DFT results

We ran r2SCAN meta-GGA on the 193Ir Mössbauer spectrum of Ti-Ir-Zn compound Ti6IrZn (Amm2, orthorhombic) and found that its isomer shift against Ir metal (Ir) is 1.99 mm/s.

We ran r2SCAN meta-GGA on the Mg-Hf-Ir compound MgHfIr2 (P4/mmm, tetragonal) and found that its width of hyperbolic range is 0.00 eV and its mean interband ε2 from 800 to 2500 nm is 37.

When the Y-Ru-Ir-In compound Y2RuIrIn (Imm2, orthorhombic) is calculated with r2SCAN meta-GGA, the reflectance (450 nm) is 49 %, the reflectance (550 nm) is 48 %, the reflectance (633 nm) is 48 % and the reflectance (650 nm) is 49 %.

We ran r2SCAN meta-GGA on NH4GdP4O12 (C2/c) and found that its shear modulus is 33.0 GPa, its Young's modulus is 76.7 GPa, its Poisson ratio is 0.16, its density is 3.38 g/cm³, its hydrostatic bulk modulus is 37.0 GPa and its universal anisotropy index is 0.36.

When the Fe-Co compound Fe5Co3 (C2/m, monoclinic) is calculated with r2SCAN meta-GGA, the mean Bader charge (Fe) is 0.13 e and the mean Bader charge (Co) is -0.21 e.

We ran r2SCAN meta-GGA on the Pd-In-Sn compound Pd7InSn2 (I4/mmm, tetragonal) and found that its electrons per atom (filled shells, Sn 5s) is 1.4, its band centre from the Fermi level (filled shells, Sn 5s) is -7.96 eV, its electrons per atom (filled shells, Sn 5p) is 2.5 and its band centre from the Fermi level (filled shells, Sn 5p) is -3.58 eV.

We ran r2SCAN meta-GGA on DyMo2SbO9 (C2/c, monoclinic) and found that its electron density of states mass is 3.3 m_e, its effective density of conduction states at 300 K is 1.5e+20 per cm³, its distance to the next conduction band is 0.03 eV, its hole mass is 13 m_e, its hole density of states mass is 8.5 m_e and its effective density of valence states at 300 K is 6.2e+20 per cm³.

When Ca2PtZn6 (P-3m1) is calculated with r2SCAN meta-GGA, the shear modulus is 19.5 GPa, the Young's modulus is 53.9 GPa, the Poisson ratio is 0.38, the density is 6.89 g/cm³, the hydrostatic bulk modulus is 74.7 GPa and the universal anisotropy index is 7.8.